Task: estimate the r2SCAN result for Na2MgZrSe4 (space group P2/m) (+1% biaxial strain in the (010) plane, other dimensions held).
Answer: E(ε) − E(0) 1.469 meV per atom and mean biaxial stress (tension positive) 0.996 GPa

Task: estimate the MEAM (force field) result for Ti3Pd5 (space group P4/mmm) (+1.6% biaxial strain in the (110) plane, other dimensions held).
Answer: E(ε) − E(0) 9.086 meV per atom and mean biaxial stress (tension positive) 5.706 GPa

Task: estimate the PET-OMat-S (machine-learned potential) result for ordered Cd0.2Mg0.8S0.8Se0.2 (space group I-4m2) (biaxially strained by -4.5% in the (110) plane, cell otherwise fixed).
Answer: E(ε) − E(0) 37.47 meV per atom and mean biaxial stress (tension positive) -5.994 GPa

Task: estimate the PBEsol result for ordered Mg0.2Zn0.8S0.6Se0.4 (space group R3m) (ε_[1-100] = +2.4%, uniaxial).
Answer: E(ε) − E(0) 2.942 meV per atom and uniaxial stress (+ tensile, − compressive) 1.882 GPa

Task: estimate the rVV10 result for beta-As2Te3 (space group R-3m) (under biaxial strain of +1.6% in the (0001) plane).
Answer: E(ε) − E(0) 3.318 meV per atom and mean biaxial stress (tension positive) 1.108 GPa

Task: estimate the MEAM (force field) result for L12 MnNi3 (space group Pm-3m) (+1.6% biaxial strain in the (001) plane).
Answer: E(ε) − E(0) 3.584 meV per atom and mean biaxial stress (tension positive) 3.116 GPa

Task: estimate the WC result for CuAlSe2 (space group P4_2/m) (under biaxial strain of +2.25% in the (001) plane).
Answer: E(ε) − E(0) 1.758 meV per atom and mean biaxial stress (tension positive) 0.515 GPa

Q: What does PBEsol give for BaTiP2S8 (space group P-3) (biaxially strained by +4.5% in the (0001) plane, cell otherwise fixed)?
A: The E(ε) − E(0) is 22.80 meV per atom and the mean biaxial stress (tension positive) is 3.371 GPa.

Task: estimate the SevenNet-0 (machine-learned potential) result for MgCdZnS3 (space group R3m) (+2% uniaxial strain along [11-20]).
Answer: E(ε) − E(0) 1.564 meV per atom and uniaxial stress (+ tensile, − compressive) 1.078 GPa

Q: What does rigid-ion Morse (force field) give for ilmenite-type ZnTiO3 (space group R-3) (under biaxial strain of +1.2% in the (0001) plane)?
A: The E(ε) − E(0) is 3.788 meV per atom and the mean biaxial stress (tension positive) is 4.798 GPa.

Task: estimate the MACE-MPA-0 (machine-learned potential) result for LaGaSe2 (space group P2_1) (under biaxial strain of +3% in the (001) plane).
Answer: E(ε) − E(0) 14.93 meV per atom and mean biaxial stress (tension positive) 2.961 GPa

Task: estimate the r2SCAN result for CsSbCl6 (space group R-3) (biaxially strained by +2.4% in the (0001) plane, cell otherwise fixed).
Answer: E(ε) − E(0) 2.043 meV per atom and mean biaxial stress (tension positive) 0.398 GPa

Q: What does CHGNet 0.3.0 (machine-learned potential) give for blue gold (AuIn2) (ε_[110] = +0.75%, uniaxial)?
A: The E(ε) − E(0) is 0.038 meV per atom and the uniaxial stress (+ tensile, − compressive) is 0.080 GPa.

Q: What does PET-OMat-S+D3(BJ) (machine-learned potential) give for ordered InP0.25As0.25Sb0.5 (space group Pmm2) (under biaxial strain of +1% in the (001) plane)?
A: The E(ε) − E(0) is 1.119 meV per atom and the mean biaxial stress (tension positive) is 0.567 GPa.

Q: What does PBEsol+D3(BJ) give for ceria (CeO2) (space group Fm-3m) (under biaxial strain of +1.5% in the (111) plane)?
A: The E(ε) − E(0) is 4.555 meV per atom and the mean biaxial stress (tension positive) is 3.765 GPa.

Task: estimate the r²SCAN+rVV10 result for PoGa2S4 (space group I4/m) (under biaxial strain of +1.2% in the (001) plane).
Answer: E(ε) − E(0) 0.997 meV per atom and mean biaxial stress (tension positive) 0.542 GPa